{"compound": "ordered Co2Si0.5Ge0.5", "space_group": "No. 26", "system": "neutral Ge antisite on the Co site (Ge_{Co}) (next to 8 Co, 2 Ge and 3 Si), 24-atom host supercell, chemical potentials taken from the elemental phases", "method": "DFT-PBEsol", "formation energy [eV]": 1.52}
{"compound": "ordered Ga0.75Al0.25Sb", "space_group": "No. 115", "system": "neutral Ga interstitial (Ga_{i}), 32-atom host supercell, chemical potentials taken from the elemental phases", "method": "DFT-PBEsol", "formation energy [eV]": 1.48}
{"compound": "Ta2Nb2Mn", "space_group": "I4/mmm", "system": "neutral Ta vacancy, 25-atom cell, from the pure elements", "method": "DFT-HSE06", "remark": "doubtful: it includes the strain energy of another functional's geometry", "formation energy [eV]": 4.77}
{"compound": "NpAsSe", "space_group": "No. 129", "system": "neutral Np vacancy defect (Vac_{Np}), 24-atom host supercell, chemical potentials taken from the elemental phases", "method": "DFT-r2SCAN", "remark": "doubtful: it includes the strain energy of another functional's geometry", "formation energy [eV]": 4.73}
{"compound": "Pd2AuSn", "space_group": "No. 123", "system": "neutral Pd vacancy defect (Vac_{Pd}), 32-atom host supercell, chemical potentials taken from the elemental phases", "method": "PET-OMat-S (machine-learned potential)", "formation energy [eV]": 0.78}
{"compound": "Ga5AlPSb5", "space_group": "No. 1", "system": "neutral Sb vacancy defect (Vac_{Sb}) (site 3 of 5), 24-atom host supercell, chemical potentials taken from the elemental phases", "method": "DFT-r2SCAN", "remark": "doubtful", "formation energy [eV]": 2.71}
{"compound": "Mg2CdZnTe4", "space_group": "No. 25", "system": "neutral Te vacancy defect (Vac_{Te}) (next to 2 Cd and 2 Mg), 32-atom host supercell, chemical potentials taken from the elemental phases", "method": "r2SCAN+SOC", "formation energy [eV]": 3.03}
{"compound": "Ti3Bi", "space_group": "No. 223", "system": "neutral Ti vacancy defect (Vac_{Ti}), Ti-rich environment, 32 atoms per supercell", "method": "SG4", "remark": "doubtful: it includes the strain energy of another functional's geometry", "formation energy [eV]": 1.39}
{"compound": "Cs2HgF5", "space_group": "No. 123", "system": "neutral F vacancy defect (Vac_{F}) (5-fold site), 32-atom host supercell, chemical potentials taken from the elemental phases", "method": "PET-MAD-S 1.6 (machine-learned potential)", "formation energy [eV]": 1.28}
{"compound": "CaIn2PbBr6", "space_group": "No. 146", "system": "neutral Br vacancy defect (Vac_{Br}) (site 1 of 2), 30-atom host supercell, chemical potentials taken from the elemental phases", "method": "DFT-PBEsol", "formation energy [eV]": 3.10}
{"compound": "Ca2PdAl3", "space_group": "No. 166", "system": "neutral Al vacancy defect (Vac_{Al}), 24-atom host supercell, chemical potentials taken from the elemental phases", "method": "DFT-r2SCAN", "formation energy [eV]": 1.55}
{"compound": "Ba2CaSnTe4", "space_group": "No. 10", "system": "neutral Sn vacancy defect (Vac_{Sn}), 32-atom host supercell, chemical potentials taken from the elemental phases", "method": "DFT-HSE06", "remark": "doubtful: it includes the strain energy of another functional's geometry", "formation energy [eV]": 2.59}
{"compound": "W3ReS2Se6", "space_group": "No. 6", "system": "neutral W vacancy defect (Vac_{W}) (site 1 of 3), 24-atom host supercell, chemical potentials taken from the elemental phases", "method": "rVV10", "formation energy [eV]": 4.09}
{"compound": "MgLa2Cu3Zn4", "space_group": "No. 115", "system": "neutral Cu vacancy defect (Vac_{Cu}) (8-fold site), 30-atom host supercell, chemical potentials taken from the elemental phases", "method": "DFT-r2SCAN", "formation energy [eV]": 0.79}
{"compound": "Ag2PdO2", "space_group": "No. 12", "system": "neutral O vacancy defect (Vac_{O}), 35-atom host supercell, chemical potentials taken from the elemental phases", "method": "r2SCAN+D3(BJ)", "remark": "doubtful: it includes the strain energy of another functional's geometry", "formation energy [eV]": 1.83}
{"compound": "Sc2NO", "space_group": "R-3m", "system": "neutral O vacancy, 28-atom cell, from the pure elements", "method": "DFT-PBEsol", "formation energy [eV]": 6.29}
{"compound": "CaAg2ZnF8", "space_group": "No. 12", "system": "neutral Cu interstitial (Cu_{i}), 24-atom host supercell, chemical potentials taken from the elemental phases", "method": "DFT-HSE06", "remark": "doubtful: it includes the strain energy of another functional's geometry", "formation energy [eV]": -4.12}
{"compound": "CsClF2", "space_group": "No. 58", "system": "neutral Cl vacancy defect (Vac_{Cl}), 32-atom host supercell, chemical potentials taken from the elemental phases", "method": "r2SCAN+D3(BJ)", "formation energy [eV]": 2.21}
{"compound": "hafnium germanate", "space_group": "No. 125", "system": "neutral O vacancy defect (Vac_{O}), 48-atom host supercell, chemical potentials taken from the elemental phases", "method": "r2SCAN+D3(BJ)", "formation energy [eV]": 4.61}
{"compound": "Sc4In2AlN7", "space_group": "No. 8", "system": "neutral In vacancy defect (Vac_{In}) (site 2 of 2), 42-atom host supercell, chemical potentials taken from the elemental phases", "method": "SevenNet-l3i5 (machine-learned potential)", "formation energy [eV]": 2.22}
{"compound": "BaAuAgGe2", "space_group": "No. 119", "system": "neutral Au interstitial (Au_{i}), 25-atom host supercell, chemical potentials taken from the elemental phases", "method": "MACE-MPA-0 (machine-learned potential)", "formation energy [eV]": 1.46}
{"compound": "LiYS2", "space_group": "No. 141", "system": "neutral Li interstitial (Li_{i}), 32-atom host supercell, chemical potentials taken from the elemental phases", "method": "DFT-PBEsol", "formation energy [eV]": 0.09}
{"compound": "Y2Pd3CuGa4", "space_group": "No. 115", "system": "neutral Pd vacancy defect (Vac_{Pd}) (5-fold site), 30-atom host supercell, chemical potentials taken from the elemental phases", "method": "DFT-HSE06", "remark": "doubtful: it includes the strain energy of another functional's geometry", "formation energy [eV]": 1.87}
{"compound": "ZnCr2Te4", "space_group": "No. 227", "system": "neutral Zn interstitial (Zn_{i}), 28-atom host supercell, chemical potentials taken from the elemental phases", "method": "BEEF-vdW", "remark": "doubtful: it includes the strain energy of another functional's geometry", "formation energy [eV]": 1.34}